{"compound": "CoNi₆Al", "space_group": "P4/mmm", "method": "DFT (r2SCAN)", "average net Bader charge per Co atom [e]": 0.25, "average net Bader charge per Ni atom [e]": -0.38, "average net Bader charge per Al atom [e]": 2.05}
{"compound": "Ca4In3", "space_group": "R-3m", "method": "DFT (r2SCAN)", "average net Bader charge per Ca atom [e]": 1.29, "average net Bader charge per In atom [e]": -1.72}